Simulation summary

La2Ni4AlGe3 (P-4m2)
functional: r²SCAN
ρλ along the worst axis: 32.1 ×10⁻¹⁶ Ω m²

Zr4AuGeC2 (P-6m2)
functional: r²SCAN
ρλ along the worst axis: 45.4 ×10⁻¹⁶ Ω m²

Ni4Ir2Pt3 (C2/m)
functional: r²SCAN
ρλ along the worst axis: 10.1 ×10⁻¹⁶ Ω m²
spin polarization of the current: 24 %

Ca6Ag2In (Immm)
functional: r²SCAN
ρλ along the worst axis: 52.7 ×10⁻¹⁶ Ω m²

Ag6Zn6In (P6/mmm)
functional: r²SCAN
ρλ along the worst axis: 16.1 ×10⁻¹⁶ Ω m²

MoFeB2 (Amm2)
functional: r²SCAN
ρλ along the worst axis: 12.8 ×10⁻¹⁶ Ω m²
spin polarization of the current: -24 %

HfTa2Ga2 (P4/mbm)
functional: r²SCAN
ρλ along the worst axis: 22.9 ×10⁻¹⁶ Ω m²

Sc3RhGa12 (P4/mmm)
functional: r²SCAN
ρλ along the worst axis: 23.4 ×10⁻¹⁶ Ω m²

CoIr (Pmmn)
functional: r²SCAN
ρλ along the worst axis: 15.2 ×10⁻¹⁶ Ω m²
spin polarization of the current: 2 %

ZrMn2C2 (P-3m1)
functional: r²SCAN
ρλ along the worst axis: 35.4 ×10⁻¹⁶ Ω m²

La3Au4In7 (C2/m)
functional: r²SCAN
ρλ along the worst axis: 44.5 ×10⁻¹⁶ Ω m²

LaPtAuIn2 (P4/nmm)
functional: r²SCAN
ρλ along the worst axis: 36.5 ×10⁻¹⁶ Ω m²